Calculated properties

At the r2SCAN with HSE06 band edges level, H<sub>i</sub> in V<sub>2</sub>BaTeO<sub>8</sub> in P2<sub>1</sub>/c, no. 14 shows a classical hole capture barrier from the configuration coordinate diagram (initial charge 0) of 0.43 eV. According to r2SCAN with HSE06 band edges, Nb<sub>Zn</sub> in indium gallium zinc oxide (ZnInGaO<sub>4</sub>) in R3m, no. 160 (remark: further charges may be stable) has a classical hole capture barrier from the configuration coordinate diagram (initial charge +2) of 0.67 eV and an emission maximum assuming radiative hole capture by a center of charge +2 of 1.61 eV. At the r2SCAN with HSE06 band edges level, W<sub>Zn</sub> in WZn<sub>2</sub>O<sub>4</sub> in C2/c, no. 15 shows a classical CC-diagram barrier to nonradiative electron trapping by a defect of charge +1 of 0.31 eV and an emission maximum assuming radiative electron capture by a center of charge +1 of 0.75 eV. At the r2SCAN with HSE06 band edges level, Nb<sub>Sn</sub> in SnBiSbO<sub>6</sub> in P-31c, no. 163 shows a classical hole capture barrier from the configuration coordinate diagram (initial charge 0) of 0.92 eV. According to r2SCAN with HSE06 band edges, Nb<sub>Ti</sub> in dolomite-type barium titanium borate (remark: further charges may be stable; The perfect crystal gains by a distortion that a defect or a carrier set off in another calculation, so it is probably unstable at 0 K, and these numbers are for the undistorted form) has a classical hole capture barrier from the configuration coordinate diagram (initial charge 0) of 1.88 eV. According to r2SCAN with HSE06 band edges, Ta<sub>Hf</sub> in HfAg<sub>2</sub>F<sub>6</sub> in P-62m, no. 189 (remark: further charges may be stable) has a classical hole capture barrier from the configuration coordinate diagram (initial charge 0) of 1.17 eV. At the r2SCAN with HSE06 band edges level, O<sub>i</sub> in rosiaite-type calcium metaantimonate shows a classical CC-diagram barrier to nonradiative electron trapping by a defect of charge +1 of 0.47 eV. At the r2SCAN with HSE06 band edges level, Fe<sub>Hf</sub> in ordered BaHf<sub>0.5</sub>Ti<sub>0.5</sub>O<sub>3</sub> in P4mm, no. 99 shows a classical CC-diagram barrier to nonradiative electron trapping by a defect of charge 0 of 0.30 eV and an emission maximum assuming radiative electron capture by a center of charge 0 of 1.28 eV. According to r2SCAN with HSE06 band edges, Nb<sub>Sn</sub> in SnCdF<sub>6</sub> in R-3, no. 148 (remark: further charges may be stable) has a classical hole capture barrier from the configuration coordinate diagram (initial charge 0) of 3.44 eV.